DFT results

r2SCAN gives β-SnPdYb a calculated energy gap including spin-orbit interaction of 0.00 eV.

r2SCAN+rVV10 gives Sr(OH)2·H2O (space group #26) a mean Bader basin volume V_Bader of Sr of 16.6 Å³, a mean Bader basin volume V_Bader of O of 16.2 Å³ and a mean Bader basin volume V_Bader of H of 2.0 Å³.

r2SCAN+U predicts that BaSrCu3CmO7 (space group Pmm2) has an electric field gradient Vzz at Ba of 11.1 ×10²¹ V/m², a Ba-site field-gradient asymmetry parameter of 0.65, a size of the Ba NMR quadrupolar coupling CQ of 63.4 MHz, a highest zero-field quadrupole resonance frequency of the Ba nuclei of 33.9 MHz, an electric field gradient Vzz at Sr of -5.40 ×10²¹ V/m² and a Sr-site field-gradient asymmetry parameter of 0.72.

r2SCAN predicts that Y2Pt4SnSi3 (space group P-4m2) has a volume-normalized absorption cross section of a small nanosphere in water (400–700 nm) of 19 μm²/μm³ and a volume-normalized absorption cross section of a small nanosphere in water (700–1350 nm) of 8.7 μm²/μm³.

r2SCAN gives the Nb-Co-Ni compound Nb4CoNi (space group #97) a formation energy from the elements of -0.1 eV atom⁻¹.

r2SCAN predicts that the Y-Mg-Ru compound YMgRu (space group #14) has a free-carrier plasma frequency of 2.26 eV, an rms electron group velocity at EF of 2.39 ×10⁵ m/s, a figure of merit ρ0λ of 25.7 ×10⁻¹⁶ Ω m², a ħω_p,min of 2.15 eV, an ωp,max of 2.33 eV and a ρ0λ along the best axis of 24.4 ×10⁻¹⁶ Ω m².

r2SCAN predicts that the Y-Fe-Sn compound Y6FeSn2 (space group #189) has a N(EF) of 0.32 per eV per atom.

HSE06 gives CoOs(NH3)6(SCN)6 (space group #2) a max. abs. magnetic moment per Os atom (within atomic spheres) of 0.58 Bohr magnetons.

r2SCAN+rVV10 predicts that CsTl2MgCl5 (cesium thallium magnesium chloride) (space group #71) has a cesium 5p occupation number per atom of 6.0, a mean energy of the filled cesium 5p states measured from the valence band edge of -6.71 eV, a thallium 6s occupation number per atom of 2.0, a mean energy of the filled thallium 6s states measured from the valence band edge of -3.13 eV, a thallium 6p occupation number per atom of 0.7 and a chlorine 3p occupation number per atom of 5.6.

r2SCAN+rVV10 gives Cs5Tl2Br12 (cesium thallium bromide) (space group #2) a first-neighbor distance r(Tl–Br) of 2.58 Å, a Br–Br nearest-neighbor distance of 2.87 Å and a first-neighbor distance r(Cs–Br) of 3.51 Å.

r2SCAN+rVV10 gives vanadium ditelluride (space group #194) a formation energy from the elements of -0.4 eV atom⁻¹.

r2SCAN+rVV10 shifted to the HSE06 gap gives Rb4CeNp3S8 (space group R-3m) a calculated absorption onset relative to the band gap of 0.17 eV, an energy at which direct absorption first reaches 10 per micrometre of 2.17 eV, a direct optical absorption coefficient α at λ = 589 nm of 8.3 per μm and a maximum theoretical PV efficiency for a 0.5-micrometer-thick absorber (direct absorption only) of 26.2 %.